Calculated properties

We ran ωB97M-V//r2SCAN+rVV10 on the reaction Mg* + 2 F* + 2 N2H4(g) → Mg vacancy + MgF2(N2H4)2(g) at a top Mg atom (originally bonded to 5 F) on MgF2(110) (1.58 nm² cell) (remark: not checked against measurements) and found that its energy of the overall reaction per atom removed is 3.38 eV.

We ran harmonic transition-state theory on rev-vdW-DF2 on the reaction AlHI* → AlI* + H* on Al-terminated NiAl(100) (remark: this method missed its lab check on barriers) and found that its log10(kf/s⁻¹) at 200 °C is 9.7, its log10(kf/s⁻¹) at 300 °C is 10.3, its log10(kf/s⁻¹) at 400 °C is 10.8 and its log10 of the backward rate constant in site⁻¹ s⁻¹ at 300 °C and unit coverages is 7.5.

When the protonolysis reaction SiCl₄(g) + CH₃SH(g) → SiCl₃SCH₃(g) + HCl(g) is calculated with PBE0-D3(BJ)//ωB97X-D3(BJ) (remark: the same calculation in ωB97M-V missed its lab check on activation energies), the H(TS) − H(separated reactants) at 298 K on the singlet (S = 0) surface is 107.2 kJ mol⁻¹.

When the gas-phase ligand exchange MoHCp(CO)3 + SiH2Cl2 → MoCpCl(CO)3 + SiH3Cl is calculated with ωB97X-D3(BJ), the first reactant's reacting Mo–H bond length is 1.70 Å, the Mayer bond order of the reacting Mo-H bond in the first reactant is 0.72, the Hirshfeld charge q_Mo in reactant 1 is 0.30 e, the Si–Cl interatomic distance for the bond undergoing reaction in the second reactant is 2.04 Å, the Si–Cl Mayer bond order in the second reactant (reacting bond) is 1.18 and the Si Hirshfeld charge (reactant 2) is 0.35 e.

We ran ωB97X-D3(BJ) on the gas-phase protolysis Rh(EtCp)(cod) + HCOOH → Rh(HCOO)(cod) + EtCpH (EtCpH: 1-ethylcyclopentadiene, cod: 1,5-cyclooctadiene) and found that its entropy of activation at 298 K and 1 bar (singlet pathway, from separated reactants) is -172.6 J/(mol K) and its ZPE contribution to ΔH‡ relative to the separated reactants on the singlet surface is -11.0 kJ mol⁻¹.

We ran r2SCAN molecular dynamics on the W recoil in tungsten selenide WSe₂ (2H, bonded to 6 Se, 150-atom periodic cell, 0 K, lattice optimised with r2SCAN+rVV10, four-index PKA direction [0.69 0.31 -1 -0.51], 31° from the closest bond, path 1.3 Å from the Se atom lying 2.2 Å ahead) and found that its maximum displacement of the primary knock-on atom after a recoil of 6.91 eV is 0.85 Å, its maximum displacement of the primary knock-on atom after a recoil of 11.9 eV is 1.81 Å, its maximum displacement of the primary knock-on atom after a recoil of 14.3 eV is 2.04 Å, its maximum displacement of the primary knock-on atom after a recoil of 17.2 eV is 2.32 Å, its maximum displacement of the primary knock-on atom after a recoil of 20.6 eV is 2.77 Å and its maximum displacement of the primary knock-on atom after a recoil of 24.8 eV is 4.03 Å.

When antipolar orthorhombic (Pbca) HfO2 with Si on 6.25% of the cation sites and Ce on 6.25% of the cation sites (stress-free, one quasi-random Hf28Si2Ce2O64 cell) is calculated with DFT (LDA) (remark: not checked against measurements), the ΔE relative to the polar Pca2_1 phase is 9.4 meV per formula unit.

We ran DFT-PBEsol on the band of the rock of CH3 bonded to C (the 3rd highest in wavenumber of 3 such; 4 modes per cell) at the reacting site after the step ZnEt2 → ZnEt* + Et* on clean Ir(111) (in-plane cell area of 1.0 nm²) (remark: such values missed their lab check in r2SCAN+rVV10; the product may have lower forms) and found that its ω_harm (intensity-weighted mean) is 898 cm-1.

We ran DFT-r2SCAN on an O atom (bonded to 2 Ga and 1 Zn; 2.57 Å from the defect) at an O vacancy with one H 2.2 Å away (charge -1; as H on metal; the missing O was bonded to 2 Ga and 2 Zn; the metals nearest to the vacant site are Ga at 1.4 Å, Ga at 1.6 Å, Zn at 2.1 Å, Zn at 2.6 Å and Zn at 2.7 Å) in amorphous gallium zinc oxide with an atomic Ga:Zn ratio of 1:1 (remark: not checked against measurements; a learned potential made the glass; metals trap two of the electrons; without the cell's charged background, about 0.2 eV higher per unit of positive charge; with the core hole its sign may differ) and found that its initial-state O 1s core-level shift (CLS) from the mean O binding energy in the defect-free film is -0.35 eV and its ΔEB(O 1s, initial state) with respect to the same site in the defect-free cell is -0.37 eV.

We ran HSE06 on r2SCAN geometries on a Ga atom (bonded to 5 O; 3.49 Å from the defect) at an O vacancy with one H 3.6 Å away (charge -1; as H on metal; the missing O was bonded to 2 In and 1 Zn; the metals nearest to the vacant site are In at 1.6 Å, In at 2.1 Å, In at 2.2 Å, Zn at 2.6 Å and Zn at 3.1 Å) in amorphous InGaZnO_x (In/Ga/Zn molar ratio 3/1/1) (remark: such values missed their lab check; a learned potential made the glass; it may ionize in a larger cell; metals trap two of the electrons, and in HSE06 such forms are almost never as stable as charge +1; the sign means little, as η is near 1) and found that its ⁷¹Ga quadrupolar coupling constant C_Q is 23.2 MHz.

When the F(O)–Si(Hf) complex in monoclinic HfO₂ (charge 0, spin 1/2, on the O site with 3 Hf at a mean 2.08 Å, about C1 symmetry, nucleus: O with 1 Si at 1.68 Å and 2 Hf at 2.10 to 2.18 Å, 1.68 Å from the atom with the most spin) is calculated with DFT-HSE06, the smallest-magnitude principal value of the ¹⁷O hyperfine tensor is -38.7 MHz, the principal component of A(¹⁷O) with the second-largest magnitude is -39.3 MHz, the largest-magnitude principal value of the ¹⁷O hyperfine tensor is -62.9 MHz and the core contribution to the ¹⁷O Fermi contact term is 5.51 MHz.

When H_i defect in amorphous In-W-Zn oxide, cation ratio In:W:Zn = 3:1:2 is calculated with DD-PBE0 (remark: a learned potential made the glass; not checked against measurements), the standard deviation over sites of the lowest single-hop barrier for proton transfer to another O, charge +1 is 0.29 eV and the site-to-site spread (SD) of the lowest single-jump barrier, metal-site H to OH, q = -1 is 0.28 eV.

When an O atom (bonded to W, and to 3 Mo of the surface) of intact adsorbed WOCl4 on clean Mo(110) (adsorption density 0.89 nm⁻²) is calculated with PBEsol ΔSCF on r2SCAN+rVV10 geometries (remark: its lab check passed, but had no case like this; partly dissociated, with a bond stretched by over 18%; at best metastable, as a reacted form is lower), the O 1s core-level binding energy relative to EF (calibrated against one experimental peak) is 531.12 eV.

When the ligand transfer F* + Hacac → acac* + HF, which hands acac to the added Hf atom (originally bonded to 6 F) on HfF4(100) with one added HfF4 unit (1.52 nm² cell) is calculated with r2SCAN+rVV10 (remark: this method missed its lab check on barriers; a higher saddle may lie on the way; a lower path may exist), the ΔE‡ relative to the adsorbed state is 1.79 eV, the relative energy of the transition state, with the separated reactants as zero is -0.33 eV and the reverse activation energy from an intermediate is 1.33 eV.

We ran DFT-r2SCAN on Mo incorporated on the Si sublattice where C54-type TiSi₂(001) coherently joins O-terminated low-quartz SiO₂(0001) (Si site at 1.3 Å from the interface plane, coverage one atom per 0.59 nm², 1:1 matching of surface cells, rotation 0.1°, SiO₂ strain -2.9% and -3.4%, lattice setting a ≤ b ≤ c) (remark: not checked against measurements; an idealized interface, with no sites tried inside the SiO2; may not be fully relaxed) and found that its E_seg relative to a substitutional site in bulk TiSi₂ (negative if bound) is -1.41 eV.

When a single W adatom on the Ru(0001) surface alloy with 25 at.% Pd in the outermost layer is calculated with transition-state theory on r2SCAN+rVV10 (remark: not checked against measurements; the added element's arrangement is assumed), the Γ_hop per path in the easiest direction at 25 °C is 3.7e-18 s⁻¹, the Γ_hop per path in the easiest direction at 100 °C is 3.6e-12 s⁻¹, the Γ_hop per path in the easiest direction at 250 °C is 2.4e-05 s⁻¹ and the Γ_hop per path in the easiest direction at 400 °C is 0.15 s⁻¹.